Formula & Case & Functional & Remark & E_removal (easiest site found, any ligands from the surface) [eV] \\
\hline
O/Cu(110) with 11.2 O atoms nm⁻² adsorbed on the originally clean surface & removal of one surface atom as Cu(g), 0.72 nm² supercell & r2SCAN+rVV10 & not checked against measurements; a rebuilt layer, which a real surface needn't reach; an upper bound; r2SCAN+rVV10's magnetism here may be an artefact & 4.87 \\